{"compound": "In2Sn2STe4", "space_group": "No. 164", "method": "DFT-LDA", "wavenumber of the lowest-lying optical phonon at the Brillouin zone centre (negative if imaginary) [cm⁻¹]": -40.44}
{"compound": "HfPd5", "space_group": "No. 65", "system": "same cell size and shape as Pd5Zn", "method": "GGA-PBEsol", "wavenumber of the lowest-lying optical phonon at the Brillouin zone centre (negative if imaginary) [cm⁻¹]": 127.7}
{"compound": "FeSb2", "space_group": "No. 140", "method": "HSEsol", "wavenumber of the lowest-lying optical phonon at the Brillouin zone centre (negative if imaginary) [cm⁻¹]": 49.77}
{"compound": "6H-SiC", "space_group": "P63mc", "system": "+1% biaxial strain in the (10-10) plane", "method": "GGA-PBEsol", "wavenumber of the lowest-lying optical phonon at the Brillouin zone centre (negative if imaginary) [cm⁻¹]": 138.2, "average ε∞": 7.231, "long-wavelength index of refraction (isotropic average)": 2.689, "experimental value": "unstrained SiC (6H, P63mc): electronic permittivity = 6.52, refractive index = 2.7"}